Au2ZnAl [P4mm], (110) surface by RPBE => H adsorption energy (RPBE) 0.32 eV, O adsorption energy (RPBE) 0.50 eV, difference in energy of adsorption (H minus O) at the GGA-RPBE level -0.18 eV
Pt₂Al₃ (0001) surface [P3̄m1, no. 164], slab: large by RPBE => H adsorption energy (RPBE) 0.04 eV
PuPd8 [I4/mmm], (301) surface by RPBE => H adsorption energy (RPBE) -0.45 eV
fcc iridium (111) surface [Fm3̄m, no. 225], slab: large by RPBE => H adsorption energy (RPBE) -0.311 eV, E_ads of CO (RPBE) -1.71 eV, energy of adsorption of H minus that of CO using the Hammer–Hansen–Nørskov revised PBE (RPBE) functional 1.40 eV
hexagonal perovskite barium nickel trioxide (101̄1) surface, slab: large by RPBE => H adsorption energy (RPBE) -2.49 eV
Ba₃In₄Bi₄ (121) surface [Immm, no. 71] by RPBE (remark: relaxed again to a volume 10% larger than its try's) => H adsorption energy (RPBE) 0.41 eV, E_ads of OH (RPBE) -0.85 eV, energy of adsorption of H minus that of OH using the Hammer–Hansen–Nørskov revised PBE (RPBE) functional 1.26 eV
La₂Cu₂Al (001) surface [Immm, no. 71] by RPBE => H adsorption energy (RPBE) -0.539 eV
Ti4Fe2As3 [Amm2], (131) surface by RPBE => H adsorption energy (RPBE) -0.91 eV